DFT results

r2SCAN run on ZrMo₂N in P4/nmm finished: density = 8.81 g/cm³, energy above competing phases = 36 meV/atom, cohesive energy = 6.38 eV/atom, states at Fermi level = 0.46 per eV per atom